Lu2S3 (R-3m), +2% biaxial strain in the (0001) plane by HSE06+D3 → strain perpendicular to the (0001) plane -0.963 %
K₃TeO₃F₃ (R3), +3% isotropic strain within the (0001) plane by hybrid DFT (HSE06) → strain perpendicular to the (0001) plane -3.297 %
CuNiPdY₃Si₃ (P-6), -1.2% isotropic strain within the (0001) plane by DFT (r2SCAN) → strain perpendicular to the (0001) plane 1.179 %
Al₃GaInP₅ (R3m), +3.6% isotropic strain within the (0001) plane by DFT (r2SCAN) → strain perpendicular to the (0001) plane -1.666 %
ZnMn2CrO6 (R3), +0.75% biaxial strain in the (0001) plane by DFT (r2SCAN) → strain perpendicular to the (0001) plane -0.733 %
AlTiO₃ (R-3), +0.5% isotropic strain within the (0001) plane by DFT (r2SCAN) → strain perpendicular to the (0001) plane -0.371 %
Ce₂O₂S (P-3m1), +1% isotropic strain within the (0001) plane by DFT-PBEsol → strain perpendicular to the (0001) plane -0.763 %
Mo₂W₃Ta₂ (R-3m), -2% isotropic strain within the (0001) plane by DFT (r2SCAN) → strain perpendicular to the (0001) plane 2.470 %